Relaxed structures from a DFT study of the reaction O-H* + Co(MeCp)2 → O-Co(MeCp)* + MeCpH (first ligand exchange) on α-cristobalite SiO2(101) with 4.9 single silanols per nm²

They can include metastable forms and reference structures, such as a clean host or a free molecule. Learned potentials proposed many of the starting structures, and made any amorphous part.

A slab (C12CoH30O64Si32, net moment 1 μB), relaxed in r2SCAN+rVV10 with the first 40 atoms held:
139
Lattice="12.8567 0 0 -2.0524 12.6918 0 0 0 27.5" pbc="T T F"
H 7.08 2.814 6
H 3.353 5.987 6
H -0.375 9.16 6
H 8.755 12.333 6
H 1.73 0.184 6.474
H 10.859 3.357 6.474
H 7.132 6.53 6.474
H 3.405 9.703 6.474
O 5.86 1.102 7.332
O 2.133 4.275 7.332
O 11.262 7.448 7.332
O 7.535 10.621 7.332
Si 6.589 2.542 7.355
Si 2.862 5.715 7.355
Si -0.866 8.888 7.355
Si 8.264 12.061 7.355
Si 2.254 0.295 7.843
O 9.267 0.518 7.773
Si 11.383 3.467 7.843
O 5.539 3.691 7.773
Si 7.656 6.64 7.843
O 1.812 6.864 7.773
Si 3.929 9.813 7.843
O 10.941 10.037 7.773
O 0 2.816 7.898
O 9.129 5.989 7.898
O 5.402 9.162 7.898
O 1.675 12.335 7.898
Si 5.232 0.017 8.345
O 2.383 1.84 8.29
Si 1.505 3.19 8.345
O 11.512 5.013 8.29
Si 10.634 6.363 8.345
O 7.785 8.186 8.29
Si 6.907 9.536 8.345
O 4.058 11.358 8.29
O 7.806 2.577 8.414
O 4.078 5.75 8.414
O 0.351 8.923 8.414
O 9.481 12.096 8.414
Si 9.108 1.722 8.85
O 10.408 2.678 8.863
Si 5.378 4.891 8.852
O 6.679 5.847 8.863
Si 1.651 8.065 8.854
O 2.952 9.022 8.863
Si 10.78 11.237 8.851
O -0.775 12.194 8.864
O 5.25 0.655 9.826
O 1.512 3.828 9.826
O 10.654 7.014 9.818
O 6.908 10.17 9.829
O 5.185 4.303 10.344
O 10.584 10.657 10.346
O 8.941 1.153 10.353
O 1.464 7.489 10.351
O 9.156 5.38 11.218
O 1.712 11.704 11.239
Si 4.559 0.423 11.26
O 0.051 2.181 11.26
Si 0.836 3.6 11.268
Si 9.959 6.788 11.251
O 5.437 8.56 11.297
Si 6.242 9.965 11.283
O 3.549 1.643 11.578
O -0.177 4.812 11.6
O 8.947 8.001 11.573
O 5.256 11.205 11.604
Si 9.391 1.405 11.888
Si 5.65 4.536 11.88
Si 1.927 7.707 11.89
Si 11.05 10.865 11.883
O 7.121 3.927 12.142
O -0.333 10.266 12.137
O 10.846 0.784 12.205
O 9.518 2.975 12.237
O 5.769 6.105 12.222
O 3.39 7.092 12.158
O 2.045 9.277 12.251
O -1.7 12.433 12.253
O 5.702 0.439 12.405
Si 12.407 1.133 12.398
O 1.999 3.623 12.395
Si 8.662 4.338 12.363
O 11.113 6.793 12.385
Si 4.937 7.479 12.407
O 7.412 9.987 12.4
Si 1.211 10.651 12.374
Si 3.324 2.758 12.734
Si -0.416 5.941 12.741
Si 8.719 9.099 12.749
O 8.303 0.662 12.826
O 4.595 3.753 12.829
O 0.855 6.936 12.829
O 10.006 10.076 12.831
Si 5.005 12.322 12.753
O 8.892 5.03 13.821
O 1.436 11.331 13.839
O -0.172 1.786 13.866
O 5.151 8.083 13.895
O 2.968 2.023 14.146
O 8.363 8.341 14.142
H 0.753 1.778 14.151
H 9.79 4.961 14.176
O -0.775 5.234 14.165
H 6.062 8.158 14.208
H 2.323 11.236 14.209
O 4.696 11.642 14.194
H 3.376 1.167 14.317
H 8.715 7.452 14.271
H -0.319 4.419 14.397
H 5.372 11.083 14.597
H 7.519 12.49 14.647
H 10.06 11.7 15.036
H 10.613 2.527 15.163
C 7.853 11.827 15.43
C 9.214 11.408 15.638
H 8.945 2.52 15.758
C 9.983 2.716 16.034
H 10.061 3.78 16.283
C 7.039 11.209 16.419
H 5.987 11.387 16.596
C 9.244 10.598 16.787
H -0.23 1.721 16.879
C 10.41 1.882 17.194
H 10.119 10.15 17.234
Co 8.501 12.511 17.247
C 7.911 10.526 17.321
C 11.77 1.501 17.499
C 9.584 1.414 18.249
H 8.512 1.532 18.309
H 7.265 8.72 18.261
C 7.497 9.756 18.528
C 11.766 0.752 18.689
H 6.607 10.187 18.987
C 10.399 0.639 19.119
H 12.618 0.286 19.159
H 8.292 9.734 19.275
H 10.06 0.098 19.991

A slab (C12CoH30O64Si32, net moment 1 μB), relaxed in r2SCAN+rVV10 with the first 40 atoms held:
139
Lattice="12.8567 0 0 -2.0524 12.6918 0 0 0 27.5" pbc="T T F"
H 7.08 2.814 6
H 3.353 5.987 6
H -0.375 9.16 6
H 8.755 12.333 6
H 1.73 0.184 6.474
H 10.859 3.357 6.474
H 7.132 6.53 6.474
H 3.405 9.703 6.474
O 5.86 1.102 7.332
O 2.133 4.275 7.332
O 11.262 7.448 7.332
O 7.535 10.621 7.332
Si 6.589 2.542 7.355
Si 2.862 5.715 7.355
Si -0.866 8.888 7.355
Si 8.264 12.061 7.355
Si 2.254 0.295 7.843
O 9.267 0.518 7.773
Si 11.383 3.467 7.843
O 5.539 3.691 7.773
Si 7.656 6.64 7.843
O 1.812 6.864 7.773
Si 3.929 9.813 7.843
O 10.941 10.037 7.773
O 0 2.816 7.898
O 9.129 5.989 7.898
O 5.402 9.162 7.898
O 1.675 12.335 7.898
Si 5.232 0.017 8.345
O 2.383 1.84 8.29
Si 1.505 3.19 8.345
O 11.512 5.013 8.29
Si 10.634 6.363 8.345
O 7.785 8.186 8.29
Si 6.907 9.536 8.345
O 4.058 11.358 8.29
O 7.806 2.577 8.414
O 4.078 5.75 8.414
O 0.351 8.923 8.414
O 9.481 12.096 8.414
Si 10.782 11.24 8.847
Si 9.106 1.718 8.854
O 10.407 2.675 8.863
Si 5.375 4.891 8.853
O 6.68 5.844 8.865
Si 1.652 8.066 8.853
O 2.953 9.021 8.863
O -0.774 12.196 8.863
O 5.265 0.659 9.824
O 1.527 3.83 9.824
O 10.616 6.992 9.836
O 6.936 10.177 9.82
O 5.155 4.315 10.346
O 10.599 10.665 10.343
O 8.927 1.135 10.352
O 1.465 7.5 10.356
O 0.054 2.176 11.233
O 5.51 8.486 11.236
O 1.768 11.67 11.224
Si 4.596 0.399 11.262
Si 0.853 3.587 11.263
O 9.215 5.329 11.31
Si 9.984 6.755 11.304
Si 6.277 9.913 11.262
O 3.569 1.597 11.6
O -0.152 4.798 11.605
O 5.235 11.107 11.588
O 8.96 7.945 11.683
Si 9.39 1.342 11.891
Si 5.651 4.496 11.877
Si 1.95 7.7 11.89
Si 11.082 10.882 11.871
O 7.116 3.855 12.066
O 3.426 7.093 12.12
O -0.304 10.271 12.118
O 10.864 0.738 12.161
O -1.655 12.45 12.248
O 9.495 2.901 12.279
O 5.784 6.056 12.272
O 2.07 9.264 12.282
O 5.752 0.41 12.396
Si 12.412 1.129 12.371
O 2.013 3.584 12.39
Si 8.64 4.269 12.399
O 11.175 6.786 12.397
Si 4.976 7.448 12.369
O 7.436 9.961 12.384
Si 1.239 10.643 12.368
Si 3.332 2.72 12.745
Si 5.018 12.227 12.737
O 8.343 0.532 12.829
O 4.603 3.713 12.835
Si -0.368 5.918 12.761
O 0.906 6.912 12.838
Si 8.762 9.113 12.79
O 10.033 10.109 12.815
O -0.204 1.805 13.839
O 5.203 8.142 13.83
O 1.451 11.351 13.826
O 8.707 4.883 13.893
H 0.716 1.807 14.143
O 2.972 1.987 14.157
O -0.676 5.202 14.186
H 9.546 5.224 14.218
H 6.083 8.015 14.208
O 8.509 8.407 14.226
H 5.016 10.579 14.241
H 2.347 11.294 14.182
O 4.699 11.487 14.156
H 3.32 1.098 14.291
H -0.416 4.281 14.29
H 7.892 12.128 14.466
H 8.433 9.011 14.982
H 10.497 11.91 15.121
H 10.394 2.326 15.152
C 8.289 11.539 15.279
H 8.708 1.908 15.49
C 9.68 11.417 15.624
C 9.621 2.322 15.923
H 9.412 3.362 16.19
H 6.458 10.617 16.188
C 7.535 10.7 16.152
C 9.771 10.588 16.759
C 10.059 1.551 17.121
H 12.277 1.884 17.12
C 8.438 10.188 17.135
Co 8.569 12.258 17.164
H 10.672 10.325 17.292
C 11.413 1.46 17.61
H 8.146 0.762 17.957
C 9.215 0.874 18.048
H 8.153 8.24 17.98
C 8.086 9.292 18.275
H 7.068 9.475 18.621
C 11.411 0.662 18.766
C 10.051 0.255 19.012
H 8.766 9.439 19.115
H 12.273 0.362 19.342
H 7.673 12.312 19.822

A slab (C12CoH30O64Si32, net moment 1 μB), relaxed in r2SCAN+rVV10 with the first 40 atoms held:
139
Lattice="12.8567 0 0 -2.0524 12.6918 0 0 0 27.5" pbc="T T F"
H 7.08 2.814 6
H 3.353 5.987 6
H -0.375 9.16 6
H 8.755 12.333 6
H 1.73 0.184 6.474
H 10.859 3.357 6.474
H 7.132 6.53 6.474
H 3.405 9.703 6.474
O 5.86 1.102 7.332
O 2.133 4.275 7.332
O 11.262 7.448 7.332
O 7.535 10.621 7.332
Si 6.589 2.542 7.355
Si 2.862 5.715 7.355
Si -0.866 8.888 7.355
Si 8.264 12.061 7.355
Si 2.254 0.295 7.843
O 9.267 0.518 7.773
Si 11.383 3.467 7.843
O 5.539 3.691 7.773
Si 7.656 6.64 7.843
O 1.812 6.864 7.773
Si 3.929 9.813 7.843
O 10.941 10.037 7.773
O 0 2.816 7.898
O 9.129 5.989 7.898
O 5.402 9.162 7.898
O 1.675 12.335 7.898
Si 5.232 0.017 8.345
O 2.383 1.84 8.29
Si 1.505 3.19 8.345
O 11.512 5.013 8.29
Si 10.634 6.363 8.345
O 7.785 8.186 8.29
Si 6.907 9.536 8.345
O 4.058 11.358 8.29
O 7.806 2.577 8.414
O 4.078 5.75 8.414
O 0.351 8.923 8.414
O 9.481 12.096 8.414
Si 10.776 11.239 8.848
Si 9.107 1.721 8.852
O 10.408 2.677 8.862
Si 5.377 4.892 8.855
O 6.68 5.846 8.863
Si 1.649 8.067 8.854
O 2.954 9.019 8.865
O -0.773 12.188 8.865
O 5.269 0.631 9.835
O 1.541 3.824 9.826
O 10.67 7.001 9.824
O 6.912 10.167 9.831
O 10.533 10.668 10.338
O 8.932 1.157 10.353
O 5.182 4.322 10.356
O 1.444 7.514 10.361
O 0.105 2.126 11.226
O 9.189 5.33 11.205
Si 4.611 0.38 11.283
Si 0.874 3.552 11.263
Si 9.984 6.74 11.254
O 5.463 8.502 11.254
Si 6.253 9.919 11.281
O 1.744 11.669 11.252
O 3.595 1.599 11.596
O -0.158 4.751 11.592
O 8.967 7.944 11.589
O 5.244 11.125 11.641
Si 9.401 1.373 11.889
Si 5.651 4.523 11.895
Si 1.905 7.7 11.903
Si 11.033 10.844 11.864
O -0.355 10.196 12.025
O 10.873 0.762 12.143
O 7.129 3.923 12.131
O 3.378 7.093 12.136
O 9.521 2.94 12.27
O 5.752 6.086 12.286
O 2 9.255 12.342
O -1.679 12.399 12.279
O 5.755 0.382 12.422
Si 12.426 1.105 12.376
O 2.026 3.571 12.399
Si 8.673 4.308 12.361
O 11.135 6.73 12.394
Si 4.925 7.468 12.388
O 7.421 9.915 12.398
Si 1.163 10.641 12.36
Si 3.353 2.709 12.749
Si -0.397 5.869 12.738
O 8.34 0.61 12.826
O 4.61 3.723 12.842
O 0.859 6.885 12.836
Si 8.738 9.051 12.753
O 10.005 10.054 12.83
Si 5.056 12.256 12.796
O -0.184 1.81 13.828
O 8.891 5.032 13.81
O 1.316 11.431 13.77
O 5.093 8.152 13.854
H 0.728 1.776 14.151
O 3.014 1.958 14.156
H 9.784 4.964 14.175
O -0.717 5.131 14.156
H 8.679 7.37 14.224
H 5.988 8.217 14.209
O 8.435 8.301 14.164
H 3.377 1.068 14.258
H -0.403 4.225 14.262
O 4.953 11.6 14.266
H 4.665 10.686 14.358
H -1.015 9.611 14.611
H 1.148 10.952 14.602
H 2.653 9.2 14.781
H 1.495 6.782 15.426
H -0.535 12.08 15.622
C -0.962 9.89 15.653
H -1.007 7.074 15.775
C 2.538 9.344 15.845
C -0.712 11.173 16.182
H 2.96 11.51 16.163
H 2.896 6.347 16.402
C 1.941 6.882 16.417
H 10.279 7.433 16.495
C 11.36 7.54 16.63
C 2.694 10.545 16.569
C 2.162 8.312 16.77
C -1.144 8.981 16.754
Co 0.751 9.838 16.876
H 1.292 6.385 17.138
H 11.638 6.982 17.525
C -0.74 11.064 17.616
C -1.085 9.736 17.959
C 2.466 10.25 17.96
C 2.204 8.868 18.086
H -0.564 11.874 18.308
H 2.506 10.968 18.765
H 1.97 8.341 18.998
H -1.175 9.334 18.956

A slab (C12CoH30O64Si32, net moment 1 μB), relaxed in r2SCAN+rVV10 with the first 40 atoms held:
139
Lattice="12.8567 0 0 -2.0524 12.6918 0 0 0 27.5" pbc="T T F"
H 7.08 2.814 6
H 3.353 5.987 6
H -0.375 9.16 6
H 8.755 12.333 6
H 1.73 0.184 6.474
H 10.859 3.357 6.474
H 7.132 6.53 6.474
H 3.405 9.703 6.474
O 5.86 1.102 7.332
O 2.133 4.275 7.332
O 11.262 7.448 7.332
O 7.535 10.621 7.332
Si 6.589 2.542 7.355
Si 2.862 5.715 7.355
Si -0.866 8.888 7.355
Si 8.264 12.061 7.355
Si 2.254 0.294 7.843
O 9.266 0.518 7.774
Si 11.383 3.467 7.843
O 5.539 3.691 7.774
Si 7.656 6.64 7.843
O 1.812 6.864 7.774
Si 3.929 9.813 7.843
O 10.942 10.037 7.774
O 0 2.816 7.898
O 9.129 5.989 7.898
O 5.402 9.162 7.898
O 1.675 12.335 7.898
Si 5.232 0.017 8.345
O 2.383 1.84 8.29
Si 1.505 3.19 8.345
O 11.512 5.013 8.29
Si 10.634 6.363 8.345
O 7.785 8.186 8.29
Si 6.907 9.536 8.345
O 4.058 11.358 8.29
O 7.806 2.577 8.414
O 4.078 5.75 8.414
O 0.351 8.923 8.414
O 9.48 12.096 8.414
Si 10.776 11.238 8.846
Si 9.109 1.719 8.85
O 10.407 2.678 8.864
Si 5.378 4.894 8.856
O 6.681 5.848 8.863
Si 1.648 8.064 8.851
O 2.952 9.019 8.865
O -0.773 12.189 8.866
O 5.231 0.623 9.848
O 1.539 3.846 9.813
O 10.645 7.012 9.823
O 6.958 10.163 9.825
O 8.947 1.134 10.348
O 1.432 7.488 10.345
O 10.543 10.66 10.332
O 5.199 4.34 10.366
O 0.141 2.131 11.215
Si 4.636 0.398 11.333
Si 0.883 3.569 11.253
O 9.215 5.352 11.25
Si 10 6.77 11.28
O 5.479 8.525 11.26
Si 6.303 9.92 11.271
O 1.797 11.675 11.368
O -0.168 4.743 11.601
O 5.294 11.142 11.576
O 3.637 1.61 11.709
O 8.991 7.971 11.65
Si 11.086 10.843 11.842
Si 9.455 1.358 11.869
Si 5.688 4.547 11.899
Si 1.942 7.648 11.872
O 3.422 7.034 12.035
O -0.312 10.164 11.975
O 10.927 0.75 12.123
O 7.153 3.909 12.131
O 9.549 2.926 12.232
O -1.602 12.403 12.232
O 5.807 6.106 12.304
O 2.054 9.203 12.309
O 5.837 0.404 12.42
Si 12.484 1.094 12.358
O 2.048 3.61 12.367
Si 8.702 4.295 12.369
O 11.184 6.764 12.381
Si 4.944 7.468 12.371
O 7.453 9.93 12.401
Si 1.197 10.571 12.381
Si -0.377 5.873 12.744
Si 5.119 12.238 12.748
O 8.417 0.579 12.835
Si 3.367 2.782 12.8
O 0.918 6.842 12.832
Si 8.792 9.105 12.799
O 10.061 10.104 12.842
O 4.644 3.773 12.862
O -0.136 1.772 13.822
O 8.884 4.929 13.852
O 5.152 8.088 13.858
O 1.289 11.232 13.865
H 4.982 9.028 14.002
H 9.785 5.12 14.145
O 4.986 11.379 14.12
H 0.775 1.755 14.152
O -0.732 5.161 14.165
H 6.349 2.088 14.315
O 2.959 2.186 14.252
H -0.396 4.269 14.306
O 8.655 8.474 14.279
H 7.867 7.951 14.456
H 0.935 10.725 14.599
H 3.644 1.745 14.78
H 4.998 11.875 14.954
H 9.614 2.618 15.173
H 2.985 12.561 15.176
C 5.969 1.906 15.309
H 7.119 12.587 15.274
H 7.42 4.287 15.605
C 5.277 0.748 15.756
H 5.814 4.917 15.933
C 9.818 2.578 16.245
C 8.876 0.159 16.278
C 6.584 4.233 16.302
H 10.898 2.452 16.366
C 6.035 2.852 16.396
H 9.537 3.535 16.684
Co 7.049 1.067 16.867
C 9.096 1.444 16.887
H 5.821 11.019 17.056
C 5.012 0.942 17.153
C 6.146 12.038 17.207
H 6.914 4.597 17.276
C 5.402 2.264 17.513
H 4.534 0.225 17.804
C 8.644 1.371 18.238
C 8.024 0.113 18.415
H 5.319 2.706 18.494
H 8.669 2.179 18.953
H 5.474 12.459 19.308

A slab (H16O64Si32), relaxed in r2SCAN+rVV10 with the first 40 atoms held:
112
Lattice="12.8567 0 0 -2.0524 12.6918 0 0 0 27.5" pbc="T T F"
H 7.08 2.814 6
H 3.353 5.987 6
H -0.375 9.16 6
H 8.755 12.333 6
H 1.73 0.184 6.474
H 10.859 3.357 6.474
H 7.132 6.53 6.474
H 3.405 9.703 6.474
O 5.86 1.102 7.332
O 2.133 4.275 7.332
O 11.262 7.448 7.332
O 7.535 10.621 7.332
Si 6.589 2.542 7.355
Si 2.862 5.715 7.355
Si -0.866 8.888 7.355
Si 8.264 12.061 7.355
Si 2.254 0.294 7.843
O 9.266 0.518 7.774
Si 11.383 3.467 7.843
O 5.539 3.691 7.774
Si 7.656 6.64 7.843
O 1.812 6.864 7.774
Si 3.929 9.813 7.843
O 10.942 10.037 7.774
O 0 2.816 7.898
O 9.129 5.989 7.898
O 5.402 9.162 7.898
O 1.675 12.335 7.898
Si 5.232 0.017 8.345
O 2.383 1.84 8.29
Si 1.505 3.19 8.345
O 11.512 5.013 8.29
Si 10.634 6.363 8.345
O 7.785 8.186 8.29
Si 6.907 9.536 8.345
O 4.058 11.358 8.29
O 7.806 2.577 8.414
O 4.078 5.75 8.414
O 0.351 8.923 8.414
O 9.48 12.096 8.414
Si 9.108 1.72 8.85
Si 10.777 11.239 8.846
O 10.408 2.676 8.864
Si 5.377 4.893 8.857
O 6.68 5.847 8.864
Si 1.647 8.066 8.852
O 2.953 9.017 8.866
O -0.773 12.19 8.865
O 5.271 0.622 9.842
O 1.546 3.839 9.819
O 10.645 7.007 9.824
O 6.939 10.155 9.834
O 8.938 1.138 10.348
O 10.549 10.664 10.334
O 5.183 4.333 10.361
O 1.417 7.509 10.352
O 0.135 2.13 11.208
Si 4.638 0.365 11.301
Si 0.891 3.56 11.261
O 9.213 5.347 11.259
Si 10 6.762 11.28
O 5.483 8.508 11.282
Si 6.297 9.908 11.288
O 1.791 11.645 11.291
O 3.622 1.572 11.638
O -0.148 4.74 11.616
O 8.99 7.966 11.644
O 5.283 11.125 11.617
Si 11.084 10.85 11.847
Si 9.448 1.365 11.868
Si 5.674 4.518 11.896
Si 1.93 7.654 11.879
O 3.407 7.03 12.016
O -0.312 10.177 11.988
O 10.917 0.744 12.109
O 7.148 3.897 12.099
O 9.55 2.929 12.236
O -1.606 12.41 12.237
O 5.776 6.074 12.318
O 2.047 9.205 12.344
O 5.798 0.364 12.43
Si 12.47 1.097 12.35
O 2.055 3.571 12.384
Si 8.687 4.29 12.375
O 11.186 6.76 12.378
Si 4.927 7.444 12.377
O 7.452 9.917 12.417
Si 1.204 10.584 12.359
O 8.408 0.586 12.833
Si 3.373 2.714 12.76
O 4.641 3.711 12.846
Si -0.377 5.872 12.754
O 0.912 6.847 12.842
Si 8.798 9.094 12.799
O 10.052 10.112 12.838
Si 5.109 12.251 12.766
O -0.163 1.784 13.813
O 1.331 11.326 13.808
O 8.837 4.926 13.859
O 5.106 8.051 13.872
H 4.939 8.988 14.02
H 0.744 1.758 14.148
O 3.016 2.004 14.184
H 9.732 5.074 14.189
O -0.734 5.163 14.174
O 4.965 11.489 14.2
H 3.417 1.144 14.349
H -0.419 4.263 14.309
O 8.694 8.451 14.276
H 8.052 7.749 14.415
H 1.324 10.774 14.592
H 5.595 11.732 14.881

A slab (C6CoH22O64Si32, net moment 1 μB), relaxed in r2SCAN+rVV10 with the first 40 atoms held:
125
Lattice="12.8567 0 0 -2.0524 12.6918 0 0 0 27.5" pbc="T T F"
H 7.08 2.814 6
H 3.353 5.987 6
H -0.375 9.16 6
H 8.755 12.333 6
H 1.73 0.184 6.474
H 10.859 3.357 6.474
H 7.132 6.53 6.474
H 3.405 9.703 6.474
O 5.86 1.102 7.332
O 2.133 4.275 7.332
O 11.262 7.448 7.332
O 7.535 10.621 7.332
Si 6.589 2.542 7.355
Si 2.862 5.715 7.355
Si -0.866 8.888 7.355
Si 8.264 12.061 7.355
Si 2.254 0.295 7.843
O 9.267 0.518 7.773
Si 11.383 3.467 7.843
O 5.539 3.691 7.773
Si 7.656 6.64 7.843
O 1.812 6.864 7.773
Si 3.929 9.813 7.843
O 10.941 10.037 7.773
O 0 2.816 7.898
O 9.129 5.989 7.898
O 5.402 9.162 7.898
O 1.675 12.335 7.898
Si 5.232 0.017 8.345
O 2.383 1.84 8.29
Si 1.505 3.19 8.345
O 11.512 5.013 8.29
Si 10.634 6.363 8.345
O 7.785 8.186 8.29
Si 6.907 9.536 8.345
O 4.058 11.358 8.29
O 7.806 2.577 8.414
O 4.078 5.75 8.414
O 0.351 8.923 8.414
O 9.481 12.096 8.414
Si 9.104 1.719 8.853
O 10.406 2.675 8.864
Si 5.377 4.89 8.854
O 6.679 5.847 8.864
Si 1.652 8.067 8.857
O 2.956 9.018 8.862
Si 10.781 11.238 8.853
O -0.778 12.197 8.862
O 5.274 0.695 9.798
O 1.517 3.82 9.832
O 10.646 6.999 9.827
O 6.905 10.172 9.83
O 5.18 4.306 10.348
O 8.917 1.147 10.357
O 1.474 7.514 10.367
O 10.587 10.662 10.35
O 1.71 11.707 11.11
Si 4.533 0.432 11.2
O -0.008 2.22 11.26
Si 0.835 3.605 11.275
O 9.15 5.371 11.251
Si 9.957 6.777 11.263
O 5.457 8.528 11.285
Si 6.238 9.945 11.277
O 3.515 1.648 11.496
O -0.137 4.855 11.597
O 8.954 8.003 11.584
O 5.217 11.155 11.613
Si 9.363 1.376 11.898
Si 5.615 4.512 11.895
Si 1.91 7.781 11.908
Si 11.07 10.897 11.881
O -0.314 10.317 12.141
O 10.824 0.768 12.194
O 7.096 3.932 12.167
O 3.368 7.156 12.216
O -1.704 12.472 12.231
O 5.697 0.487 12.332
O 9.47 2.944 12.262
O 5.712 6.081 12.26
O 2.031 9.343 12.264
Si 12.377 1.152 12.392
O 1.979 3.577 12.422
Si 8.641 4.323 12.386
O 11.107 6.792 12.402
Si 4.93 7.481 12.416
O 7.408 9.99 12.398
Si 1.237 10.761 12.37
Si 3.305 2.69 12.72
Si -0.4 5.966 12.746
Si 8.736 9.125 12.735
Si 4.947 12.324 12.694
O 8.291 0.591 12.835
O 4.565 3.707 12.827
O 0.836 7.004 12.848
O 10.01 10.113 12.833
O 1.58 11.576 13.692
O -0.217 1.802 13.864
O 8.882 5.002 13.85
O 5.222 8.12 13.888
H 3.274 0.907 14.066
O 3.014 1.848 14.079
O 4.564 11.618 14.148
H 0.699 1.751 14.171
H 9.791 4.961 14.178
O -0.731 5.237 14.166
H 6.151 8.102 14.16
O 8.383 8.394 14.152
H -0.319 4.384 14.337
H 8.771 7.526 14.31
H 5.186 10.949 14.458
H 0.079 8.864 14.772
Co 2.767 10.98 15.031
H 2.673 8.141 15.331
H -0.505 10.41 15.404
C 0.061 9.511 15.651
C 2.618 9.069 15.88
C 1.439 9.849 16.1
H -0.477 8.981 16.442
H 4.742 9.474 16.372
C 3.707 9.781 16.426
C 1.821 11.016 16.857
C 3.216 10.979 17.056
H 1.15 11.805 17.163
H 3.814 11.725 17.557

A slab (C6CoH22O64Si32, net moment 1 μB), relaxed in r2SCAN+rVV10 with the first 40 atoms held:
125
Lattice="12.8567 0 0 -2.0524 12.6918 0 0 0 27.5" pbc="T T F"
H 7.08 2.814 6
H 3.353 5.987 6
H -0.375 9.16 6
H 8.755 12.333 6
H 1.73 0.184 6.474
H 10.859 3.357 6.474
H 7.132 6.53 6.474
H 3.405 9.703 6.474
O 5.86 1.102 7.332
O 2.133 4.275 7.332
O 11.262 7.448 7.332
O 7.535 10.621 7.332
Si 6.589 2.542 7.355
Si 2.862 5.715 7.355
Si -0.866 8.888 7.355
Si 8.264 12.061 7.355
Si 2.254 0.295 7.843
O 9.267 0.518 7.773
Si 11.383 3.467 7.843
O 5.539 3.691 7.773
Si 7.656 6.64 7.843
O 1.812 6.864 7.773
Si 3.929 9.813 7.843
O 10.941 10.037 7.773
O 0 2.816 7.898
O 9.129 5.989 7.898
O 5.402 9.162 7.898
O 1.675 12.335 7.898
Si 5.232 0.017 8.345
O 2.383 1.84 8.29
Si 1.505 3.19 8.345
O 11.512 5.013 8.29
Si 10.634 6.363 8.345
O 7.785 8.186 8.29
Si 6.907 9.536 8.345
O 4.058 11.358 8.29
O 7.806 2.577 8.414
O 4.078 5.75 8.414
O 0.351 8.923 8.414
O 9.481 12.096 8.414
Si 9.103 1.718 8.857
O 10.406 2.673 8.865
Si 5.377 4.892 8.858
O 6.681 5.846 8.864
Si 1.65 8.069 8.858
O 2.958 9.016 8.862
Si 10.781 11.237 8.854
O -0.778 12.197 8.862
O 5.268 0.689 9.802
O 1.515 3.817 9.832
O 10.644 6.99 9.83
O 6.935 10.175 9.823
O 10.588 10.66 10.35
O 8.908 1.146 10.362
O 5.177 4.346 10.368
O 1.452 7.535 10.371
O 1.726 11.684 11.126
Si 4.54 0.414 11.21
O 5.481 8.492 11.231
O -0.009 2.203 11.252
Si 0.827 3.592 11.27
O 9.169 5.339 11.256
Si 9.959 6.756 11.266
Si 6.253 9.917 11.253
O 3.523 1.629 11.517
O -0.15 4.837 11.595
O 8.946 7.973 11.589
O 5.21 11.114 11.564
Si 9.343 1.347 11.911
Si 5.605 4.533 11.92
Si 1.896 7.78 11.913
Si 11.065 10.885 11.885
O -0.317 10.309 12.144
O 10.815 0.759 12.196
O 7.085 3.952 12.183
O 3.364 7.156 12.172
O -1.715 12.459 12.242
O 5.715 0.462 12.332
O 9.43 2.91 12.301
O 5.696 6.093 12.341
O 2.027 9.333 12.312
Si 12.368 1.141 12.39
O 1.973 3.567 12.415
Si 8.636 4.312 12.402
O 11.109 6.781 12.404
Si 4.914 7.502 12.393
O 7.402 9.962 12.391
Si 1.232 10.754 12.392
Si 3.299 2.686 12.724
Si -0.402 5.948 12.748
Si 8.732 9.1 12.737
Si 4.945 12.254 12.674
O 8.285 0.523 12.837
O 4.554 3.707 12.835
O 0.839 6.978 12.847
O 10.003 10.093 12.826
O 1.53 11.586 13.709
O 5.159 8.261 13.827
O -0.222 1.806 13.857
O 8.886 5.007 13.858
H 3.237 0.908 14.067
H 0.7 1.773 14.149
O 2.996 1.854 14.091
H 4.833 10.524 14.112
O 4.531 11.446 14.067
H 9.798 4.973 14.179
O -0.736 5.21 14.163
H 6.066 8.209 14.162
O 8.383 8.375 14.156
H -0.351 4.34 14.312
H 8.73 7.486 14.293
Co 2.751 11.51 15.137
H -0.456 10.859 15.732
H -0.397 12.611 15.95
C -0.12 11.655 16.398
C 1.347 11.577 16.633
H 4.017 1.037 16.723
H 1.734 9.368 16.666
C 2.122 10.372 16.752
C 2.243 12.688 16.786
C 3.473 10.736 16.915
C 3.548 12.175 16.927
H 6.508 0.064 16.997
H 4.311 10.059 16.99
H -0.666 11.559 17.34
